BrClPb$_3$S$_2$ [Cm] / HSE / min. optical phonon freq. at Γ (imag. as negative) 33.41 1/cm
Sr2ScNbO6 [Fm-3m] / HSE / min. optical phonon freq. at Γ (imag. as negative) -147.7 1/cm
AsGa$_4$P$_2$Sb [P3m1] / r²SCAN / min. optical phonon freq. at Γ (imag. as negative) 44.95 1/cm
CuTl$_5$Y [P4/mmm], on the lattice of YCuIn5 / r²SCAN / min. optical phonon freq. at Γ (imag. as negative) 47.71 1/cm
CaIrCoSi2 [I-4m2] / GGA-PBEsol / min. optical phonon freq. at Γ (imag. as negative) 176.9 1/cm
AlAuCuZn [P4mm] / PET-OMat-S (machine-learned potential) / min. optical phonon freq. at Γ (imag. as negative) 77.97 1/cm
Rb2I2BrCl [Cm], +1.12% shear strain between [001] and [010] / GGA-PBEsol / min. optical phonon freq. at Γ (imag. as negative) 22.23 1/cm / average high-frequency dielectric constant 3.446 / orientationally averaged refractive index in the long-wavelength limit 1.856
O$_2$TeY$_2$ [I4/mmm], +1.6% biaxial strain in the (110) plane / GGA-PBEsol / min. optical phonon freq. at Γ (imag. as negative) 56.59 1/cm
α-AuF$_6$O$_2$, at 4 GPa / CHGNet 0.3.0+D3(BJ) (machine-learned potential) / min. optical phonon freq. at Γ (imag. as negative) 90.41 1/cm
Br$_2$Cu$_2$HgI$_2$ [P1] / HSE03+SOC / min. optical phonon freq. at Γ (imag. as negative) 33.20 1/cm
AlAsInP [Pmm2], on the lattice of InGaPAs / PET-OMAD-S (machine-learned potential) / min. optical phonon freq. at Γ (imag. as negative) 45.24 1/cm
ordered Mg$_{0.25}$Cd$_{0.25}$Zn$_{0.5}$ [I4/mmm] / r²SCAN / min. optical phonon freq. at Γ (imag. as negative) 94.06 1/cm
SrMgAl4 [P6/mmm], -1% uniaxial strain along [11-20] / r²SCAN (remark: doubtful: the k-mesh, or the interpolation on it, may be too coarse) / min. optical phonon freq. at Γ (imag. as negative) 86.56 1/cm
GeSi5 [C2/m], on the lattice of SnSi5 / r²SCAN / min. optical phonon freq. at Γ (imag. as negative) 97.10 1/cm
CaMgSe2 [R3m] / GGA-PBEsol / min. optical phonon freq. at Γ (imag. as negative) 103.4 1/cm / Tr(κ$_L$)/3 at room temperature 4.248 W/mK / κ$_{ph}$(300 K) perpendicular to the c axis 4.120 W/mK / κ$_{ph}$ ∥ c at room temperature 4.505 W/mK / κ$_l$,avg (300 K, no isotope scattering) 4.365 W/mK
Cl$_6$PdS$_2$ [P-1], at 2 GPa / r²SCAN+D3(BJ) (remark: doubtful: it relaxed to a cell whose proportions differ from the given one's by over 8%) / min. optical phonon freq. at Γ (imag. as negative) 62.08 1/cm